VASP (PBEsol) gives BAs grown at 900 °C (anion share 1) with Be at a doping level of 10^19.05 cm⁻³ (remark: in holes, at the solubility limit) a log10 of the doping limit per cm³ of 19.87.
r2SCAN meta-GGA predicts that Li(i) in orthorhombic Cs2Li3InS4 (space group Ibam) has a binding energy of one added Li atom of -0.90 eV, a voltage for one added Li atom of -0.90 V, a volume that one added Li atom takes up of 26.2 Å³ and a change of the cell's net moment with one Li atom added of 1 μB.
r²SCAN+rVV10 gives LaNiSi (space group P4/nmm) (no spin) a volume of 19.8 Å³ per atom.
DFT-LDA predicts that tetragonal Li4(SO4)S (space group P-42m) has a volume of 12.2 Å³ per atom.
VASP (PBE) gives Cu on Pd(100) (strain −2%, substrate temperature 405 K, deposition rate 0.02 ML/s) a terrace barrier of 0.631 eV, a descent barrier of 0.490 eV, a log10 of the islands per cm² of 12.05, a seed left bare at 1 ML of 0.561 % and an atoms swapped into the seed of 0.1 %.
r²SCAN+rVV10 gives orthorhombic Cs2TeS3 (space group Pnma) a volume of 40.8 Å³ per atom.
r2SCAN meta-GGA predicts that Rb2Al2As2O7 (space group R-3m) has a hole self-trapping energy of 0.92 eV and a depth of the self-trapped hole's level of 2.10 eV.
r2SCAN meta-GGA gives CsCl-type TiCo a density of 6.65 g/cm³, an energy above competing phases of -78 meV/atom, a cohesive energy of 5.11 eV/atom and a states at Fermi level of 0.58 per eV per atom.